First-principles data

CuGaOS (P3m1), (11-20) surface, 6.9 Å film by GGA-PBEsol (remark: doubtful) → density of electronic states g(E) within roughly 0.2 eV on either side of the Fermi level 0.218 states/eV per atom
C2 Ta1 V1(110) surface (P4/mmm, No. 123), 6.5 Å film by r²SCAN → density of electronic states g(E) within roughly 0.2 eV on either side of the Fermi level 0.620 states/eV per atom
Ge1 Ni1 Pt1 Si1 (P4mm, No. 99) by LDA → density of electronic states g(E) within roughly 0.2 eV on either side of the Fermi level 0.286 states/eV per atom, Fermi velocity averaged over the Fermi surface 5.963 10⁵ m/s
Zr5C2N3 (C2/m), (100) surface, 7.3 Å film by GGA-PBEsol → density of electronic states g(E) within roughly 0.2 eV on either side of the Fermi level 0.275 states/eV per atom
Mn1 Zn1(110) surface (Pm-3m, No. 221), 6.2 Å film by LDA → density of electronic states g(E) within roughly 0.2 eV on either side of the Fermi level 0.899 states/eV per atom, spin polarisation of the electronic states near the Fermi level -52.63 %, maximum atom-resolved spin moment 3.680 Bohr magnetons
Co1 Te2 Zn1(11-20) surface (R3m, No. 160), 6.2 Å film by GGA-PBEsol → density of electronic states g(E) within roughly 0.2 eV on either side of the Fermi level 0.890 states/eV per atom, spin polarisation of the electronic states near the Fermi level -11.07 %, maximum atom-resolved spin moment 1.595 Bohr magnetons
alpha-titanium(0001) surface, 4.6 Å film by GGA-PBEsol → density of electronic states g(E) within roughly 0.2 eV on either side of the Fermi level 1.976 states/eV per atom
Ag2NiSn (Pmn21), (100) surface, 9.1 Å film by GGA-PBEsol (remark: doubtful) → density of electronic states g(E) within roughly 0.2 eV on either side of the Fermi level 0.561 states/eV per atom